Computed values

MgO [Fm-3m], Li on Mg's site next to Na on Mg's site, charge 0, spin 1, about C2v symmetry, nucleus: Na with 6 O at 2.20 to 2.27 Å, part of the defect, 2.27 Å from the atom with the most spin | PBEsol on HSE06 geometries (remark: HSE06, which gave the structure, may spread the hole too far; the isotropic part lacks core polarization) | ²³Na isotropic hyperfine coupling constant -4.20 MHz | anisotropic HFCC b for Na-23 (A$_{parallel}$ = a + 2b) -0.44 MHz